At the HSE06 level, Au on Cd's site in zinc-blende CdS (F-43m) (remark: a further charge may be stable) shows a most positive stable charge state of 2 e and a lower limit of the stable charge states of -1 e. According to PBEsol, zinc at a Σ13 (510)[001] symmetrical tilt grain boundary in body-centered cubic molybdenum (1.32 solutes per nm² of boundary) (remark: the same calculation in r2SCAN missed its lab check) has a minimum segregation energy over all sites, relative to the most stable bulk Mo site (negative if bound) of -0.57 eV. According to r2SCAN+rVV10, a shorted capacitor of wurtzite Al0.67Sc0.33N (0001) between W(110) electrodes (8 cation planes thick, ordered alloy with zigzag chains of the rarer cation, bcc W strained to fit the film, abrupt single-domain model, polarized from bottom to top, with one N moved from the film's outermost layer into the electrode at the bottom interface, one per 83 Å², neutral cell, planes counted from the interface that the polarization points away from) (remark: not checked against measurements) has an energy shift of the bands in cation layer 1 upon defect formation (EF set to zero) of -0.12 eV, an energy shift of the bands in cation layer 2 upon defect formation (EF set to zero) of 0.00 eV, an energy shift of the bands in cation layer 3 upon defect formation (EF set to zero) of 0.09 eV, an energy shift of the bands in cation layer 4 upon defect formation (EF set to zero) of 0.07 eV, an energy shift of the bands in cation layer 5 upon defect formation (EF set to zero) of 0.04 eV and an energy shift of the bands in cation layer 6 upon defect formation (EF set to zero) of 0.03 eV. At the r2SCAN level, Cr hopping between interstitial positions in IrO₂ (P4₂/mnm) (remark: not checked against measurements) shows a migration energy along [001] of 0.27 eV, an Em (3D) of 2.04 eV and a transition-state solution energy of Cr, highest saddle, vs. elemental bulk Cr of 0.79 eV. According to r2SCAN, O_i point defect near the interface of a-Al₂O₃ on a-InGaZn₄O₇ (located 5.7 Å from interface 1 within a-InGaZn₄O₇, at q = +1 bonded to 1 Ga + 2 Zn, at q = -2 bonded to 3 Ga, EF at the amorphous InGaZn₄O₇ VBM, vs molecular O₂) (remark: one site in one model; the defect moves or rebonds away from this site; not checked against measurements) has a formation energy, charge state +1 of 0.62 eV and a formation energy, charge state 0 of 0.78 eV. At the r2SCAN level, an In atom (bonded to 6 O at 2.10 to 2.41 Å) in amorphous In-Ga-Zn oxide (In:Ga:Zn = 4:1:1) (defect-free, quenched sample 6) (remark: such values missed their lab check, which had only other elements; a learned potential made the glass) shows a QCC C_Q for In-115 of 199 MHz and an asymmetry ηQ of the quadrupole coupling tensor of 0.32. At the PBE0-D3(BJ)/SMD//B3LYP-D4 with 12 explicit outer waters level, the aqueous equilibrium [Fe(H2O)6]³⁺ + C4H13N3 ⇌ [Fe(C4H14N3)(OH)(H2O)3]³⁺ + 2 H2O (ligand, in any protonation state: diethylenetriamine) (remark: the same calculation in ωB97M-V/SMD missed its lab check; the method's mean absolute error on like measurements is 3.3 log units) shows a base-10 logarithm of the binding constant K at 25 °C of 16.2. According to r2SCAN-D4//ωB97X-D3(BJ), the gas-phase protolysis ScCp2Cl + HBr → ScCp2Br + HCl (remark: the same calculation in ωB97M-V missed its lab check on transition metals' reaction enthalpies) has a heat of reaction ΔH at 298 K of -4.1 kJ/mol. At the r2SCAN level, a near-interfacial Al atom occupying one Si site in a stack of SiO₂ on the polar planes of 4H-SiC (0.6 Å into the 4H-SiC from interface 1, the Si face, (0001), of 4H-SiC against SiO2, at a site bonded to 3 C + 1 O, Fermi level at the VBM of 4H-SiC, against fcc Al and Si) (remark: one site in one model; not checked against measurements) shows a formation energy, charge state 0 of 1.41 eV and a formation energy, charge state -1 of 1.52 eV. At the PBEsol ΔSCF on r2SCAN+rVV10 geometries level, a C atom (in C2H5Al; bonded to 2 H, C and Al) of reacted AlEt3 (split into C2H5Al (on Ga and N) and 2 × C2H5 (on Ga)) on bare, unpassivated (101̄0) GaN (areal coverage of 1.01 per square nanometer) (remark: its lab check passed, but had no case like this; other products may be lower) shows a C 1s core ionization energy (relative to the vacuum level of the surface with no adsorbate, calibrated using one experimental peak) of 289.37 eV. According to r2SCAN+rVV10, the reaction O-H* + Zr(NEtMe)4 → O-Zr(NEtMe)3* + HNEtMe (first ligand exchange) on OH-terminated amorphous Ta₂O₅ (4.7 OH/nm²) (surface supercell of 1.27 nm²) (remark: one patch of a glass that a learned potential made) has a new Zr-O bond length in the product of 2.02 Å. At the r2SCAN level, a vanadium atom occupying a Si lattice site in 3C-SiC (F4̄3m) (ground-state structure at each charge state q) (remark: one charge would lose its carrier to a band; not checked against measurements) shows a (0/1-) charge transition level above the VBM of 1.83 eV, a pressure coefficient of ε(0/-1) − EV of 14 meV/GPa and a rate of change with pressure of EC − ET for the (0/-1) level of -16 meV/GPa.